First-principles data

| Formula | Space group | Method | Result |
|---|---|---|---|
| hexagonal Hf2Ta2Al3 | P6/mmm, No. 191 | DFT-r2SCAN | unscreened Drude plasma energy 3.34 eV; minimum unscreened plasma energy over polarizations 2.77 eV; lowest plasmon energy 18.71 eV; −ε′/ε″ (633 nm) 0.14; percentage of solar radiation absorbed by an opaque slab 38 %; T_vis of a 10 nm film 16 % |
| monoclinic LaYSc2S4 | P2/m, No. 10 | DFT-r2SCAN | unscreened Drude plasma energy 5.60 eV; minimum unscreened plasma energy over polarizations 5.36 eV; lowest plasmon energy 2.77 eV; energy width of the transparent range above the plasmon 0.00 eV; −ε′/ε″ (633 nm) 2.3; percentage of solar radiation absorbed by an opaque slab 30 % |
| orthorhombic LaMgPtAl | Amm2, No. 38 | DFT-r2SCAN | unscreened Drude plasma energy 3.26 eV; minimum unscreened plasma energy over polarizations 3.01 eV; lowest plasmon energy 12.79 eV; −ε′/ε″ (633 nm) 0.04; percentage of solar radiation absorbed by an opaque slab 43 %; T_vis of a 10 nm film 23 % |
| Sc3SnTe2 | C2/m | r²SCAN+rVV10 | unscreened Drude plasma energy 3.54 eV; minimum unscreened plasma energy over polarizations 3.45 eV; lowest plasmon energy 15.98 eV; percentage of solar radiation absorbed by an opaque slab 58 %; T_vis of a 10 nm film 38 %; hyperbolic bandwidth 0.00 eV |